When Sb on Si's site next to a vacancy of Si in diamond cubic Si (space group Fd-3m) (charge 0, spin 1/2, about Cs symmetry, nucleus: Si with 4 Si at 2.36 Å, 5.92 Å from the atom with the most spin) is calculated with DD-PBE0 on HSE06 geometries (remark: the ground state is unsure), the net unpaired spin inside the atomic Voronoi polyhedron is 0.016 electrons.